Computed values

| Crystal | Space group | Case | Functional | Result | experiment |
|---|---|---|---|---|---|
| cubic HfCo2 | Fd-3m, cubic | at 3 GPa | PW91 | density of states within about 0.2 eV of the Fermi level 1.241 states/eV per atom | - |
| Au | - | - | DFT (PBE) | density of states within about 0.2 eV of the Fermi level 0.291 states/eV per atom; mean Fermi velocity 13.29 10⁵ m/s | - |
| monoclinic Si5C3 | Cm, monoclinic | (001) biaxial strain, ε∥ = -2.4%, ε⊥ = 0 | DFT (r2SCAN) | density of states within about 0.2 eV of the Fermi level 0.108 states/eV per atom; mean in-plane stress, positive in tension -9.267 GPa | - |
| BiVN2F2 | Cmmm | +2.25% shear strain between [001] and [100] | revTPSS | density of states within about 0.2 eV of the Fermi level 0.261 states/eV per atom; spin polarisation near the Fermi level -3.48 %; largest spin moment on one atom 1.166 μB | - |
| orthorhombic ordered Hf0.25Ti0.75Si | Pmmm, orthorhombic | - | DFT-LDA | density of states within about 0.2 eV of the Fermi level 0.533 states/eV per atom | - |
| Sn2GeC | P-4m2 | - | DFT-LDA | density of states within about 0.2 eV of the Fermi level 0.130 states/eV per atom | - |
| LaMnO3 | Pm-3m | - | DFT-LDA | density of states within about 0.2 eV of the Fermi level 0.244 states/eV per atom; spin polarisation near the Fermi level -26.85 %; largest spin moment on one atom 2.843 μB | LaMnO3 (orthorhombic, Pnma): ordered moment = 3.7 μB (for Mn, 4.2 K) |
| hexagonal ordered Sn0.5Ge0.5 | P63/mmc, hexagonal | - | PW91 | density of states within about 0.2 eV of the Fermi level 0.543 states/eV per atom; mean Fermi velocity 9.602 10⁵ m/s | - |
| rhombohedral CdGeP2 | R3m, rhombohedral | at 12 GPa | TPSS | density of states within about 0.2 eV of the Fermi level 0.263 states/eV per atom; mean Fermi velocity 4.173 10⁵ m/s | - |
| rhombohedral BiFeS3 | R3m, rhombohedral | at 8 GPa | DFT (PBEsol) | density of states within about 0.2 eV of the Fermi level 0.684 states/eV per atom; spin polarisation near the Fermi level -19.86 %; largest spin moment on one atom 1.229 μB | - |
| monoclinic Mo3FeN4 | P2/m, monoclinic | ε_[010] = +3%, uniaxial | RPBE | density of states within about 0.2 eV of the Fermi level 0.600 states/eV per atom; spin polarisation near the Fermi level -0.51 %; largest spin moment on one atom 2.762 μB | - |
| monoclinic SnMoS4 | P2/m, monoclinic | - | MS2 | density of states within about 0.2 eV of the Fermi level 0.384 states/eV per atom | - |
| tetragonal Mo5Co3Pt2 | P4/mmm, tetragonal | - | DFT (PBE) | density of states within about 0.2 eV of the Fermi level 0.693 states/eV per atom | - |
| C15 ZrZn2 | Fd-3m | - | DFT-LDA | density of states within about 0.2 eV of the Fermi level 1.230 states/eV per atom | - |
| tetragonal Ti2RuCu | P4/mmm, tetragonal | - | vdW-DF-C09 | density of states within about 0.2 eV of the Fermi level 0.951 states/eV per atom; mean Fermi velocity 2.666 10⁵ m/s | - |
| HfZrSe2Te2 | - | sheet | MS2 | density of states within about 0.2 eV of the Fermi level 0.196 states/eV per atom | - |